First-principles data

compound  case  method  remark  estimated residual outward kinetic energy of C after escape, for a recoil energy of 21.06 eV [eV]  estimated residual outward kinetic energy of C after escape, for a recoil energy of 29.28 eV [eV]
4H-SiC(0001):H, one H per outermost Si atom  recoil ejection of C from the surface, 50° off-normal (outward) kick at a random open azimuth on the C atom 2.10 Å under the highest atom, 4-fold C-Si bonded to the surface, 0.98 nm² surface cell at 0 K  r2SCAN molecular dynamics  not checked against measurements  0.78  4.97